Computed values

Compound; Symmetry; Case; Method; Remark; Result
alphaII-O5PV; -; Cl_O, site 2c at 0.25 0.25 0.75; r2SCAN+rVV10 with HSE06 band edges; further charges may be stable; "charge-state transition level (+/0) referenced to the VBM 1.56 eV; charge-state transition level (+/0) under the CBM 1.54 eV"
Sc4PdAg3 intermetallic; P4/mmm; (100) surface plane, top layer 2 Ag (out of PdAg3), then 4 Sc; r²SCAN; -; WF 3.78 eV